Simulation summary

With r²SCAN on HSE06 geometries, we obtain for Mg replacing Ti paired with an O monovacancy in rutile TiO2 [P42/mnm] (charge -1, spin 1/2, about C1 symmetry, nucleus: Ti with 6 O at 1.92 to 2.00 Å, 3.58 Å from the atom with the most spin, mean of 2 alike) (remark: hardly checked against measurements for such a metal; the orbital term is left out, and may be large; in a test radical the isotropic part was over 25% off the all-electron value) a ⁴⁷Ti anisotropic hyperfine coupling b (A∥ = a + 2b) of -0.39 MHz.